Simulation summary

## yttrium chloride (YCl3) (#12), two-dimensional structure, 1 ML
PBE+D3(BJ) results
theoretical smallest direct gap: 5.001 eV

## TiSnS4 (P2/m), sheet, 1 layer
PBE+D3(BJ) results
remark: doubtful: the gap is so narrow that the bands may be crossed or inverted
theoretical smallest direct gap: 0.724 eV

## Sn3SiC4 (#215)
PBE0@PBE results
theoretical widest gap near the Fermi level: 3.046 eV
theoretical gap between filled and empty levels: 3.046 eV

## WSTe (#186), two-dimensional structure, 3 monolayers
PBE+D3(BJ) results
mean distance to the nearest neighbour: 2.522 Å
height between the outermost atoms: 16.32 Å
mean spacing of the layers: 6.456 Å

## hexagonal close-packed zinc (0001), 12.4-Å-thick slab
MS2 results
density of states within about 0.2 eV of the Fermi level: 0.198 states/eV per atom

## V3Bi2 intermetallic (#166)
SCAN results
remark: doubtful: it includes the strain energy of another functional's geometry
energy of formation: 0.1 eV/atom

## double perovskite Ba2NiMoO6 (Fm-3m), neutral Ba vacancy, 30-atom cell
DFT (r2SCAN) results
remark: doubtful: the moment doesn't fit the electron count, so bands are partly filled on this k-mesh
theoretical widest gap near the Fermi level: 0.222 eV
theoretical gap between filled and empty levels: 0.000 eV

## HfTiGe2Si2 (F222), (110) surface, 4.3 Å film
DFT-PBEsol results
surface energy: 1.4 J/m2